## PbCoSe2O8 (space group No. 12)
r²SCAN+U results
conduction-band effective mass: 0.64 m_e

## Rb2EuCl5 (space group Pnma)
r²SCAN+rVV10 results
⟨q_Bader⟩(Rb): 0.86 e
⟨q_Bader⟩(Eu): 2.00 e
⟨q_Bader⟩(Cl): -0.75 e

## ZnCu6Pt5 (space group No. 71)
DFT-r2SCAN results
Fermi-level DOS including spin-orbit effects: 0.41 per eV per atom
cohesive energy with SOC: 4.42 eV atom⁻¹

## TiNa2PoO6 (space group No. 146)
DFT-r2SCAN results
theoretical min. direct gap (incl. SOC): 1.97 eV

## SnNi3Mg2 (space group No. 166)
DFT-r2SCAN results
B0: 117 GPa

## Bi4Rh6Sr (space group No. 187)
DFT-r2SCAN results
average Bader volume of Sr: 18.3 Å3
average Bader volume of Rh: 19.2 Å3
average Bader volume of Bi: 21.5 Å3

## Mo2AcO7F (space group No. 13)
DFT-r2SCAN results
⟨q_Bader⟩(Ac): 2.47 e
⟨q_Bader⟩(Mo): 2.78 e
⟨q_Bader⟩(O): -1.03 e
⟨q_Bader⟩(F): -0.82 e

## double perovskite NbAlCa2O6
DFT-r2SCAN results
conduction-band effective mass: 2.10 m_e

## BeCoI4 (space group I-4)
r²SCAN+U+rVV10 results
shortest Be–I bond length: 2.42 angstrom
shortest Co–I bond length: 2.61 angstrom

## Bi5O7F (space group No. 12)
r²SCAN+rVV10 results
ρ: 8.78 g/cc

## YCoRhGe2 (space group I-4m2)
DFT-r2SCAN results
plasma frequency: 3.46 eV
root-mean-square Fermi velocity: 4.04 ×10⁵ m/s
bulk resistivity × electron mean free path: 17.3 ×10⁻¹⁶ Ω m²
minimum plasma frequency: 3.22 eV
ωp,max: 3.91 eV
resistivity scaling figure of merit ρλ for the best axis: 14.7 ×10⁻¹⁶ Ω m²

## Pd4TiZrHfAs4 (space group No. 6)
DFT-r2SCAN results
remark: metallic, and in good metals electrons carry most of the heat
Pugh ratio (K/G): 2.44
longitudinal sound velocity vL: 4.86 km/s
transverse sound velocity: 2.50 km/s
average sound velocity: 2.80 km/s
Debye temperature (ΘD): 321 K
κph,min: 0.81 W/(m·K)

## Zn3NiTi2 (space group No. 191)
DFT-r2SCAN results
magnetization M: 0.11 Bohr magnetons per atom

## Sc2Se3O10 (space group No. 14)
DFT-r2SCAN results
conduction-band effective mass: 5.10 m_e

## La3Mg3PtIn2 (space group P-62m)
DFT-r2SCAN results
elastic modulus c11: 77.2 GPa
elastic modulus c12: 32.0 GPa
elastic modulus c13: 47.6 GPa
elastic modulus c33: 73.5 GPa
elastic modulus c44: 35.8 GPa

## Sn2AuIr (space group No. 164)
DFT-r2SCAN results
theoretical band gap including spin-orbit coupling: 0.00 eV